At the r²SCAN level, the point defect Mo_Ti (q = 0) in hexagonal TiMo3N4 (space group #194) (vs. pure elements, 32 atoms/cell) (remark: doubtful: it includes the strain energy of another functional's geometry) shows an E_f of 2.41 eV.